Compound	Method	Remark	Upper-bound log10 k(p→∞) at 200 °C, with k in s⁻¹	Upper-bound log10 k(p→∞) at 300 °C, with k in s⁻¹	Upper-bound log10 k(p→∞) at 400 °C, with k in s⁻¹
gas-phase reaction Pd(MeCp)(allyl) → Pd(allyl) + MeCp	a collision-limit estimate on CCSD(T)//PBE0-D3(BJ)	not checked against measurements	-17.0	-10.4	-5.8